Compound & Symmetry & System & Functional & Remark & Result \\
\hline
indium gallium zinc oxide & R3m, #160 & In-site K & DD-RSH-CAM & - & nearest-neighbor K-O distance (charge state 0) 2.38 Å; potassium displacement from the lattice site in the 0 charge state 0.25 Å; nearest-neighbor K-O distance (charge state -1) 2.47 Å; potassium displacement from the lattice site in the -1 charge state 0.17 Å; nearest-neighbor K-O distance (charge state -2) 2.48 Å; potassium displacement from the lattice site in the -2 charge state 0.06 Å \\
tetragonal barium titanate & - & Ba-site K & r2SCAN & the perfect host is probably unstable at 0 K; this charge state isn't settled & nearest-neighbor K-O distance (charge state +1) 2.51 Å; potassium displacement from the lattice site in the +1 charge state 0.15 Å \\
rutile SnO2 & P42/mnm & interstitial K & HSE06 & - & nearest-neighbor K-O distance (charge state +1) 2.23 Å \\
HfO2 & Pca21 & K on Hf's site & DD-RSH-CAM & - & nearest-neighbor K-O distance (charge state +3) 2.35 Å; potassium displacement from the lattice site in the +3 charge state 0.50 Å; nearest-neighbor K-O distance (charge state 0) 2.39 Å; potassium displacement from the lattice site in the 0 charge state 0.43 Å; nearest-neighbor K-O distance (charge state -1) 2.40 Å; potassium displacement from the lattice site in the -1 charge state 0.42 Å \\
polar orthorhombic zirconia & - & interstitial K atom & DD-RSH-CAM & this charge state isn't settled & nearest-neighbor K-O distance (charge state -1) 2.28 Å; nearest-neighbor K-O distance (charge state -3) 2.37 Å \\
orthorhombic molybdenum trioxide & - & interstitial K atom & DD-RSH-CAM & - & nearest-neighbor K-O distance (charge state +1) 2.24 Å; nearest-neighbor K-O distance (charge state 0) 2.29 Å \\
rutile (titanium dioxide) & - & interstitial K atom & DD-RSH-CAM & - & nearest-neighbor K-O distance (charge state +1) 2.28 Å; nearest-neighbor K-O distance (charge state 0) 2.28 Å \\